r2SCAN meta-GGA gives BiB2O3F3 in P1 a ΔEf of -2.53 eV atom⁻¹.
r2SCAN meta-GGA gives LaRu2Ge2 in I4/mmm a ΔEf of -0.73 eV atom⁻¹.
DFT (PBE) gives Mg2FeH6 in Fm-3m a ΔEf of -0.29 eV atom⁻¹. In the lab, Mg2FeH6 (Fm-3m) shows a formation enthalpy of -232.2 kJ/mol.
r2SCAN meta-GGA gives Ca2Rh6B3 in P-6m2 a ΔEf of -0.60 eV atom⁻¹.
r2SCAN meta-GGA gives TaNiPt in Pbcm a ΔEf of -0.55 eV atom⁻¹.
r²SCAN+U predicts that MnCr2WO8 in Imm2 has a ΔEf of -2.17 eV atom⁻¹.
r²SCAN+rVV10 gives Zr2SbN2 in I4/mmm a ΔEf of -1.42 eV atom⁻¹.
r²SCAN+rVV10 predicts that Cd13Sb10 in P-1 has a ΔEf of -0.06 eV atom⁻¹.